Formula; Space group; Case; Theory; Remark; ⟨ε⊥⟩ [%]
Ti2Te3; P-31c; +0.8% uniaxial strain along [0001]; r2SCAN; -; -0.212
Bi3Ni4Sb; P-6m2, No. 187; +1.5% uniaxial strain along [1-100]; PBEsol; -; -0.514
Zr3TaAl2C2; P3m1; +0.75% uniaxial strain along [0001]; r2SCAN; -; -0.198
D022 TaAl3; I4/mmm; -1% uniaxial strain along [001]; PBE; -; 0.168
Bi3Sb2Te5; R-3m; +2% uniaxial strain along [0001]; PBEsol; -; -0.600
NbVN2; P3m1; +2% uniaxial strain along [1-100]; PBE; -; -0.738
IrMn; P4/mmm, No. 123; +3% uniaxial strain along [110]; LDA; -; -0.866
wurtzite BeO; P63mc, No. 186; +3% uniaxial strain along [0001]; PBEsol; -; -0.414
AsGa4N3; P3m1, No. 156; -3% uniaxial strain along [1-100]; LDA; -; 0.698
BiLi3; P63/mmc, No. 194; -2.4% uniaxial strain along [0001]; PBE; -; 0.049
NbMoS4; P-6m2; +1% uniaxial strain along [11-20]; PBE+D3(BJ); -; -0.186
ordered In1.5Ga0.5O3; R3, No. 146; +1.2% uniaxial strain along [0001]; PBE; -; -0.281
ordered W0.5Mo0.5N; P63/mmc, No. 194; -1.5% uniaxial strain along [0001]; PBEsol; -; 0.413
GePt6Si2; P-62m, No. 189; -3% uniaxial strain along [11-20]; PBEsol; -; 1.486
BaHf2O6Sr; P4/mmm, No. 123; +2% uniaxial strain along [110]; PBE; doubtful: the cells may differ in a second way, such as a distortion that only some of them made, so their differences needn't come from the stated change; -0.519
Ge2PbSi; R3m, No. 160; -1% uniaxial strain along [1-100]; PBEsol; -; 0.280
ordered MgS0.5Se0.5; P-4m2, No. 115; +1.6% uniaxial strain along [001]; PBEsol; -; -0.661
PtSeTe; P3m1; +1% uniaxial strain along [1-100]; r2SCAN+D3(BJ); -; -0.398
As3Sn4; R-3m, No. 166; +1.2% uniaxial strain along [1-100]; PBEsol; -; -0.392
ordered InSe0.75S0.25; P3m1, No. 156; -1% uniaxial strain along [1-100]; PBE+D3(BJ); -; 0.271
ScInN2; R-3m; -0.75% uniaxial strain along [0001]; PBEsol; -; 0.156
FeGaO3; R-3, No. 148; -1.5% uniaxial strain along [1-100]; PBEsol; -; 0.523
MoS7SeW3; P3m1, No. 156; -0.5% uniaxial strain along [1-100]; PBE+D3(BJ); -; 0.085
ordered Hg0.5Zn0.5S; P3m1, No. 156; +3% uniaxial strain along [11-20]; PBEsol; -; -1.003